Calculations on HfZrO4 (P-1) with HSE06 yield a theoretical direct gap E_g^dir of 5.44 eV.